According to r2SCAN+rVV10, the Cd_Mo defect (site 2 of 2) in Zn3Mo2O9 (#11) (on 1 of 4 sublattice sites) (remark: doubtful: it includes the strain energy of another functional's geometry) has an energy of substitution of 11.37 eV.
At the r2SCAN+D3(BJ) level, the F_O defect (site 2 of 3) in GeS2O8 (#12) (on 1 of 24 sublattice sites) shows an energy of substitution of 0.72 eV.
According to PET-OMAD-S (machine-learned potential), S substituting for Te (site 1 of 2) in Ta2WSe4Te2 (P3m1) (1 in 8) (remark: doubtful: it includes the strain energy of another functional's geometry) has an energy of substitution of -0.95 eV.
According to hybrid DFT (HSE06), the Zr_Nb defect in beta-niobium subcarbide (on 1 of 18 sublattice sites) has an energy of substitution of 0.30 eV.
According to hybrid DFT (HSE06), the Al_Zn defect (next to 1 W, 5 Zn and 8 Zr) in Zr4WZn3 (#123) (on 1 of 12 sublattice sites) has an energy of substitution of -0.60 eV.
According to r2SCAN+rVV10, the Ni_Mg defect (site 1 of 2) in clinopyroxene magnesium metagermanate (#15) (on 1 of 8 sublattice sites) has an energy of substitution of 3.93 eV.
At the PET-MAD-S 1.6 (machine-learned potential) level, Te substituting for Se (site 2 of 2) in Y8GaP3Se4 (R-3m) (1 in 8) shows an energy of substitution of 1.04 eV.
At the hybrid DFT (HSE06) level, Ru substituting for Rh in TaMn4Rh (F-43m) (1 in 4) shows an energy of substitution of 0.09 eV.
At the DFT (r2SCAN) level, the Cd_Zn defect (next to 3 Pt and 5 Zn) in Ca3Pt4Zn7 (#2) (on 1 of 14 sublattice sites) shows an energy of substitution of 0.29 eV.
According to DFT (PBEsol), the Zn_Ta defect (6-fold site) in ε-tantalum mononitride (#189) (on 1 of 18 sublattice sites) has an energy of substitution of 3.97 eV.
At the DFT (PBEsol) level, the In_Al defect in YSc2Al (#99) (on 1 of 8 sublattice sites) shows an energy of substitution of -0.13 eV.
At the r2SCAN+rVV10 level, Te substituting for Sb in SrMn2Sb2 (P-3m1) (1 in 12) shows an energy of substitution of -0.11 eV.
According to DFT (r2SCAN), the Zn_Pd defect in Ta3Pd (#223) (on 1 of 8 sublattice sites) has an energy of substitution of 0.69 eV.
At the DFT (LDA) level, the Cd_Mg defect in MgLaCuGa (#216) (on 1 of 8 sublattice sites) (remark: doubtful: it includes the strain energy of another functional's geometry) shows an energy of substitution of 0.07 eV.
At the DFT (r2SCAN) level, the Fe_Zr defect (12-fold site) in Zr5Te4 (#87) (on 1 of 15 sublattice sites) shows an energy of substitution of 1.33 eV.
According to SevenNet-0 (machine-learned potential), the Hf_Y defect in Mg5La2Y (#12) (on 1 of 4 sublattice sites) has an energy of substitution of 1.15 eV.
At the DFT (r2SCAN) level, the Au_Cu defect (next to 6 Ag and 6 Cu) in Ag2Cu7 (#148) (on 1 of 28 sublattice sites) shows an energy of substitution of -0.02 eV.
At the DFT (PBEsol) level, the Ca_Mg defect in MgY3O (#166) (on 1 of 7 sublattice sites) shows an energy of substitution of 1.58 eV.
At the optB88-vdW level, Te substituting for As in Al4P2AsSb (Amm2) (1 in 6) (remark: doubtful: it includes the strain energy of another functional's geometry) shows an energy of substitution of 1.00 eV.
At the DFT (PBEsol) level, Co substituting for Ni (site 2 of 2) in Ni2AgCuIn8 (P422) (1 in 4) shows an energy of substitution of 0.50 eV.
According to DFT (PBEsol), the Co_Ni defect (6-fold site) in Ti4Ni7Ge6 (#229) (on 1 of 14 sublattice sites) has an energy of substitution of -0.23 eV.
According to hybrid DFT (HSE06), Ni substituting for Rh in ScRhGa5 (P4/mmm) (1 in 4) has an energy of substitution of 1.02 eV.
At the DFT (r2SCAN) level, the In_Ga defect in GaAl5 (#187) (on 1 of 4 sublattice sites) shows an energy of substitution of 0.51 eV.
According to PET-OMat-S (machine-learned potential), Lu substituting for Gd in GdTaO4 (P2/c) (1 in 4) has an energy of substitution of -0.24 eV.
According to WC, the Hg_Zn defect in MnZnGa2 (#123) (on 1 of 8 sublattice sites) (remark: doubtful: it includes the strain energy of another functional's geometry) has an energy of substitution of 0.38 eV.
At the DFT (r2SCAN) level, the Cu_Ga defect in MAX-phase V2GaC (on 1 of 8 sublattice sites) shows an energy of substitution of 1.00 eV.
According to DFT (PBEsol), Hf substituting for In in InS (Pnnm) (1 in 16) (remark: doubtful) has an energy of substitution of -1.37 eV.
At the DFT (PBEsol) level, Hf substituting for Ca in CaY2Al9 (R-3m) (1 in 4) shows an energy of substitution of 1.16 eV.
At the GAM level, the As_Se defect (site 6 of 7) in ordered Sn0.75Ge0.25S0.25Se1.75 (#156) (on 1 of 21 sublattice sites) (remark: doubtful: it includes the strain energy of another functional's geometry) shows an energy of substitution of 1.58 eV.
At the MACE-MPA-0 (machine-learned potential) level, the Li_Pd defect (10-fold site) in Ca2Pd6Sb (#12) (on 1 of 24 sublattice sites) shows an energy of substitution of -0.17 eV.
According to r2SCAN+rVV10, the Mn_Cu defect (site 1 of 2) in enargite-type copper thiophosphate (on 1 of 12 sublattice sites) has an energy of substitution of -0.01 eV.
According to DFT (PBEsol), the Au_Pt defect in RhPtSi (#216) (on 1 of 8 sublattice sites) has an energy of substitution of 0.97 eV.